Relaxed structures from a DFT study of Ir(CH2CHCH2)(CH2CHCH) adsorbed on Al/Ir-terminated IrAl(110) precovered with 5.9 AlCl per nm²

They can include metastable forms and reference structures, such as a clean host or a free molecule. Learned potentials proposed many of the starting structures, and made any amorphous part.

A slab (Al38C6Cl6H9Ir33), relaxed in rev-vdW-DF2 with the first 32 atoms held:
92
Lattice="10.4141 0 0 -3.4714 9.8185 0 0 0 27.5" pbc="T T F"
Ir 0.868 1.227 6
Al 3.471 1.227 6
Ir 6.075 1.227 6
Al 8.678 1.227 6
Al 0 3.682 6
Ir 2.603 3.682 6
Al 5.207 3.682 6
Ir 7.81 3.682 6
Ir -0.868 6.136 6
Al 1.736 6.136 6
Ir 4.339 6.136 6
Al 6.943 6.136 6
Al -1.736 8.591 6
Ir 0.868 8.591 6
Al 3.471 8.591 6
Ir 6.075 8.591 6
Al 0 0 8.126
Ir 2.603 0 8.126
Al 5.207 0 8.126
Ir 7.81 0 8.126
Ir -0.868 2.455 8.126
Al 1.736 2.455 8.126
Ir 4.339 2.455 8.126
Al 6.943 2.455 8.126
Al -1.736 4.909 8.126
Ir 0.868 4.909 8.126
Al 3.471 4.909 8.126
Ir 6.075 4.909 8.126
Ir -2.603 7.364 8.126
Al 0 7.364 8.126
Ir 2.603 7.364 8.126
Al 5.207 7.364 8.126
Al 3.473 1.211 10.22
Ir 6.079 1.226 10.236
Al 8.667 1.227 10.224
Al -0.019 3.69 10.235
Ir 2.577 3.684 10.21
Al 5.213 3.691 10.242
Al -1.713 8.586 10.249
Ir 6.124 8.578 10.219
Ir 0.864 1.218 10.253
Ir 7.783 3.687 10.27
Ir -0.86 6.143 10.267
Al 1.756 6.142 10.284
Ir 4.346 6.139 10.303
Al 6.95 6.123 10.295
Ir 0.894 8.582 10.293
Al 3.478 8.569 10.257
Ir 7.845 0.017 12.303
Al 1.711 2.44 12.326
Ir 4.297 2.404 12.292
Al 3.404 4.768 12.316
Al 5.338 7.511 12.334
Al 10.396 0.018 12.403
Ir -0.872 2.472 12.353
Al 6.832 2.479 12.44
Ir 0.864 4.878 12.408
Al 8.687 4.872 12.38
Al 0.109 7.344 12.384
Al 1.82 9.801 12.4
Ir 2.618 0 12.462
Ir -2.506 7.372 12.492
Ir 5.987 4.97 12.571
Ir 2.756 7.315 12.64
Al 3.534 1.403 14.298
C -0.331 2.781 14.341
Al 4.375 6.067 14.339
C 0.731 3.8 14.427
Al 7.372 5.895 14.419
Al 7.741 0.925 14.48
C 0.417 5.185 14.488
Al -1.711 8.691 14.453
Ir 8.023 3.378 14.586
H -0.607 5.455 14.763
H 1.681 3.491 14.89
Al 2.142 7.844 14.904
H -0.072 1.909 14.952
H 1.169 5.779 14.979
H 5.483 3.776 15.982
Cl 5.944 6.777 15.979
Cl 0.113 8.029 15.99
Cl -2.903 9.575 16.046
C 6.415 3.238 16.162
Cl 3.187 9.468 16.179
Cl 2.985 6.068 16.276
Cl 3.369 1.823 16.381
H 6.26 2.22 16.517
C 7.547 3.968 16.645
C 8.782 3.275 16.701
H -0.72 3.834 16.921
H 7.493 5.023 16.915
H 8.809 2.224 16.996

A slab (Al38C6Cl6H9Ir33), relaxed in rev-vdW-DF2 with the first 32 atoms held:
92
Lattice="10.4141 0 0 -3.4714 9.8185 0 0 0 27.5" pbc="T T F"
Ir 0.868 1.227 6
Al 3.471 1.227 6
Ir 6.075 1.227 6
Al 8.678 1.227 6
Al 0 3.682 6
Ir 2.603 3.682 6
Al 5.207 3.682 6
Ir 7.81 3.682 6
Ir -0.868 6.136 6
Al 1.736 6.136 6
Ir 4.339 6.136 6
Al 6.943 6.136 6
Al -1.736 8.591 6
Ir 0.868 8.591 6
Al 3.471 8.591 6
Ir 6.075 8.591 6
Al 0 0 8.126
Ir 2.603 0 8.126
Al 5.207 0 8.126
Ir 7.81 0 8.126
Ir -0.868 2.455 8.126
Al 1.736 2.455 8.126
Ir 4.339 2.455 8.126
Al 6.943 2.455 8.126
Al -1.736 4.909 8.126
Ir 0.868 4.909 8.126
Al 3.471 4.909 8.126
Ir 6.075 4.909 8.126
Ir -2.603 7.364 8.126
Al 0 7.364 8.126
Ir 2.603 7.364 8.126
Al 5.207 7.364 8.126
Ir 0.817 1.276 10.248
Al 1.754 6.137 10.216
Ir -0.872 6.18 10.22
Al -1.748 8.603 10.223
Ir 0.861 8.594 10.219
Al 3.462 8.584 10.24
Al 3.449 1.241 10.266
Ir 6.042 1.212 10.266
Al 8.659 1.242 10.27
Al -0.006 3.698 10.259
Ir 2.633 3.665 10.279
Al 5.199 3.673 10.304
Ir 7.812 3.663 10.274
Ir 4.378 6.1 10.264
Al 6.946 6.12 10.271
Ir 6.06 8.6 10.259
Al 10.389 0.066 12.319
Al 6.775 2.347 12.315
Ir 0.87 4.955 12.31
Al -1.634 5.073 12.284
Ir 2.62 7.393 12.328
Al 5.19 7.354 12.341
Ir -0.954 9.757 12.305
Al 1.642 2.443 12.404
Al 1.613 9.781 12.39
Al 3.562 5.007 12.455
Al 0.056 7.373 12.464
Ir 7.773 7.414 12.47
Ir 4.333 9.813 12.498
Ir 4.212 2.431 12.603
Ir 6.245 4.86 12.579
Ir 9.36 2.578 12.695
Al 3.293 8.459 14.337
Al 7.693 3.672 14.38
Al 0.205 3.943 14.398
Al 6.74 6.386 14.416
Al -1.728 8.731 14.388
Al 8.811 0.97 14.506
C 3.158 2.047 14.474
Ir 2.64 3.969 14.497
H 2.448 1.256 14.713
C 4.536 2.099 14.805
H 5.124 1.231 15.129
H 5.205 4.187 15.385
C 4.446 3.413 15.55
Cl 0.038 0.174 15.817
Cl -1.282 4.875 15.869
Cl 7.52 2.073 16.066
H 1.391 5.814 16.07
Cl -0.547 8.318 16.122
C 2.184 5.079 16.286
Cl 6.175 6.615 16.448
Cl 3.151 8.597 16.443
H 3.121 5.629 16.468
H 4.252 3.243 16.62
H 0.858 3.744 17.444
C 1.844 4.226 17.446
C 2.647 4.004 18.498
H 3.63 4.476 18.572
H 2.338 3.365 19.326

A slab (Al38C6Cl6H9Ir33), relaxed in rev-vdW-DF2 with the first 32 atoms held:
92
Lattice="10.4141 0 0 -3.4714 9.8185 0 0 0 27.5" pbc="T T F"
Ir 0.868 1.227 6
Al 3.471 1.227 6
Ir 6.075 1.227 6
Al 8.678 1.227 6
Al 0 3.682 6
Ir 2.603 3.682 6
Al 5.207 3.682 6
Ir 7.81 3.682 6
Ir -0.868 6.136 6
Al 1.736 6.136 6
Ir 4.339 6.136 6
Al 6.943 6.136 6
Al -1.736 8.591 6
Ir 0.868 8.591 6
Al 3.471 8.591 6
Ir 6.075 8.591 6
Al 0 0 8.126
Ir 2.603 0 8.126
Al 5.207 0 8.126
Ir 7.81 0 8.126
Ir -0.868 2.455 8.126
Al 1.736 2.455 8.126
Ir 4.339 2.455 8.126
Al 6.943 2.455 8.126
Al -1.736 4.909 8.126
Ir 0.868 4.909 8.126
Al 3.471 4.909 8.126
Ir 6.075 4.909 8.126
Ir -2.603 7.364 8.126
Al 0 7.364 8.126
Ir 2.603 7.364 8.126
Al 5.207 7.364 8.126
Al 3.464 1.209 10.233
Ir 6.09 1.242 10.203
Al 8.678 1.24 10.224
Al -0.006 3.688 10.235
Ir 2.572 3.682 10.212
Al 5.21 3.687 10.241
Ir -0.868 6.139 10.246
Ir 6.118 8.582 10.238
Ir 0.874 1.213 10.274
Ir 7.787 3.681 10.255
Al 1.759 6.137 10.292
Ir 4.333 6.147 10.301
Al 6.932 6.117 10.284
Al -1.717 8.595 10.27
Ir 0.891 8.574 10.276
Al 3.482 8.574 10.282
Ir 7.843 0.025 12.315
Al 5.295 0.075 12.269
Ir 4.285 2.414 12.292
Ir -0.861 2.509 12.349
Al 3.414 4.793 12.326
Al 8.672 4.905 12.33
Al 0.04 7.256 12.318
Al 10.379 0.04 12.419
Al 1.76 2.392 12.4
Ir 0.883 4.845 12.42
Al 5.282 7.469 12.37
Al 6.839 2.407 12.517
Ir 5.974 4.938 12.496
Ir -2.576 7.362 12.483
Ir -0.804 9.726 12.552
Ir 2.698 7.358 12.736
C -0.389 2.784 14.331
Al 3.938 1.292 14.39
Al 7.222 5.898 14.378
Al 1.048 8.517 14.424
Ir 8.009 3.523 14.465
C 0.703 3.76 14.46
C 0.443 5.154 14.533
Al 4.16 6.104 14.489
Al -1.929 8.698 14.505
Al 3.489 9.364 14.474
H -0.585 5.446 14.764
H -0.222 1.886 14.931
H 1.648 3.402 14.895
H 1.206 5.766 15.001
H 6.23 2.126 15.911
C 6.342 3.215 15.915
H 5.412 3.777 15.858
Cl 5.98 6.716 16.033
Cl -3.128 9.691 15.981
Cl -0.351 7.828 16.079
Cl 3.223 5.174 16.192
Cl 3.346 1.698 16.401
C 8.661 3.018 16.532
H 8.617 1.925 16.552
C 7.459 3.76 16.596
Cl 3.812 9.298 16.594
H -0.825 3.458 16.904
H 7.435 4.766 17.02

A slab (Al38C6Cl6H9Ir33), relaxed in rev-vdW-DF2 with the first 32 atoms held:
92
Lattice="10.4141 0 0 -3.4714 9.8185 0 0 0 27.5" pbc="T T F"
Ir 0.868 1.227 6
Al 3.471 1.227 6
Ir 6.075 1.227 6
Al 8.678 1.227 6
Al 0 3.682 6
Ir 2.603 3.682 6
Al 5.207 3.682 6
Ir 7.81 3.682 6
Ir -0.868 6.136 6
Al 1.736 6.136 6
Ir 4.339 6.136 6
Al 6.943 6.136 6
Al -1.736 8.591 6
Ir 0.868 8.591 6
Al 3.471 8.591 6
Ir 6.075 8.591 6
Al 0 0 8.126
Ir 2.603 0 8.126
Al 5.207 0 8.126
Ir 7.81 0 8.126
Ir -0.868 2.455 8.126
Al 1.736 2.455 8.126
Ir 4.339 2.455 8.126
Al 6.943 2.455 8.126
Al -1.736 4.909 8.126
Ir 0.868 4.909 8.126
Al 3.471 4.909 8.126
Ir 6.075 4.909 8.126
Ir -2.603 7.364 8.126
Al 0 7.364 8.126
Ir 2.603 7.364 8.126
Al 5.207 7.364 8.126
Al 8.669 1.236 10.225
Ir 6.088 1.266 10.239
Ir 7.808 3.67 10.234
Ir -0.897 6.119 10.225
Al 6.914 6.136 10.218
Al -1.729 8.597 10.25
Ir 0.865 8.605 10.236
Ir 6.055 8.608 10.232
Ir 0.882 1.236 10.264
Al 3.472 1.254 10.296
Al 0.019 3.68 10.251
Ir 2.627 3.664 10.316
Al 5.167 3.695 10.281
Al 1.738 6.138 10.268
Ir 4.273 6.154 10.252
Al 3.441 8.605 10.268
Al 0.002 0.009 12.287
Al 5.217 0.215 12.272
Ir 6.055 4.99 12.303
Al -0.089 7.213 12.282
Al 5.153 7.383 12.281
Ir 9.487 2.445 12.399
Ir 0.843 4.897 12.363
Al 8.629 4.904 12.386
Ir 7.743 7.38 12.427
Ir 7.805 0.065 12.485
Al 1.698 2.338 12.525
Al 6.848 2.579 12.452
Ir 2.493 7.535 12.515
Ir -0.812 9.678 12.459
Ir 4.216 2.574 12.681
Al 3.463 5.128 12.717
Al 0.049 3.603 14.28
Al 0.896 8.579 14.273
Al 8.82 1.194 14.435
Al 6.799 6.067 14.353
Al 3.749 8.448 14.412
Al -1.992 8.683 14.368
C 3.584 2.03 14.667
Ir 2.478 3.77 14.711
C 4.888 2.573 14.828
H 3.237 1.03 14.915
H 5.126 4.77 14.976
H 5.778 1.995 15.1
C 4.569 3.924 15.388
H 1.671 6.43 15.553
Cl 0.257 0.15 15.744
Cl 5.173 7.327 15.782
C 2.155 5.561 15.99
Cl -0.546 7.948 15.993
Cl 2.351 9.281 16.018
Cl 7.893 5.314 16.067
Cl 8.168 2.006 16.329
H 4.622 3.936 16.488
C 1.331 4.497 16.456
H 0.233 4.592 16.473
H 3.104 5.753 16.489
C 1.983 3.281 16.832
H 1.376 2.399 17.037
H 2.923 3.334 17.383

A slab (Al38Cl6Ir32), relaxed in rev-vdW-DF2 with the first 32 atoms held:
76
Lattice="10.4141 0 0 -3.4714 9.8185 0 0 0 27.5" pbc="T T F"
Ir 0.868 1.227 6
Al 3.471 1.227 6
Ir 6.075 1.227 6
Al 8.678 1.227 6
Al 0 3.682 6
Ir 2.603 3.682 6
Al 5.207 3.682 6
Ir 7.81 3.682 6
Ir -0.868 6.136 6
Al 1.736 6.136 6
Ir 4.339 6.136 6
Al 6.943 6.136 6
Al -1.736 8.591 6
Ir 0.868 8.591 6
Al 3.471 8.591 6
Ir 6.075 8.591 6
Al 0 0 8.126
Ir 2.603 0 8.126
Al 5.207 0 8.126
Ir 7.81 0 8.126
Ir -0.868 2.455 8.126
Al 1.736 2.455 8.126
Ir 4.339 2.455 8.126
Al 6.943 2.455 8.126
Al -1.736 4.909 8.126
Ir 0.868 4.909 8.126
Al 3.471 4.909 8.126
Ir 6.075 4.909 8.126
Ir -2.603 7.364 8.126
Al 0 7.364 8.126
Ir 2.603 7.364 8.126
Al 5.207 7.364 8.126
Ir 0.9 1.226 10.237
Ir 6.094 1.231 10.22
Ir 2.613 3.644 10.179
Al -0.002 3.702 10.249
Ir -0.923 6.162 10.237
Ir 6.104 8.585 10.21
Al 3.486 1.213 10.252
Al 8.678 1.255 10.26
Al 5.202 3.689 10.269
Ir 7.773 3.711 10.288
Al 1.72 6.119 10.281
Al 6.913 6.124 10.3
Ir 4.312 6.152 10.284
Al -1.711 8.594 10.254
Ir 0.88 8.582 10.271
Al 3.469 8.59 10.276
Al 0.057 0.008 12.27
Ir 4.321 2.372 12.336
Al 3.333 4.699 12.3
Ir 0.839 4.883 12.281
Al 5.273 7.547 12.335
Ir 7.847 0.068 12.358
Ir 9.541 2.45 12.368
Al 0.044 7.289 12.378
Al 1.824 9.815 12.365
Al 1.677 2.471 12.506
Al 6.875 2.517 12.499
Al -1.684 4.86 12.466
Ir 5.946 5.003 12.542
Ir -2.558 7.352 12.488
Ir -0.821 9.797 12.506
Ir 2.648 7.339 12.572
Al 4.109 6.146 14.225
Al 8.952 1.088 14.274
Al 3.675 1.361 14.423
Al 7.038 6.059 14.409
Al -1.789 8.678 14.434
Al 1.804 7.912 14.771
Cl 5.441 0.139 15.728
Cl -3.384 9.665 15.809
Cl -0.259 7.554 15.857
Cl 2.789 2.236 16.163
Cl 3.16 6.65 16.259
Cl 7.079 5.962 16.53
